DFT results

1. adsorbed NbF5 on Si-terminated NbSi2(10-12) carrying 16.9 pre-adsorbed Nb per nm², cell cross-section 1.53 nm^2: rev-vdW-DF2 (remark: the surface itself rearranges; an adsorbed state may be short-lived; it may split as it lands; the layer has a lower arrangement that the search missed; the layer is metastable) shortest bond from adsorbate Nb to surface Nb 2.58 Å, minimum bond length from adsorbed-species fluorine to surface niobium 2.08 Å, longest intra-adsorbate Nb-F bond length 2.19 Å